Calculated properties

Calculations on S substituting for Sb in In4N2PSb in Amm2 (1 out of 4) with DFT (PBEsol) yield a DOS within ~0.4 eV of EF of 0.190 states/eV per atom. Calculations on Pt2Se3S in C2/m with rev-vdW-DF2 yield a DOS within ~0.4 eV of EF of 0.277 states/eV per atom.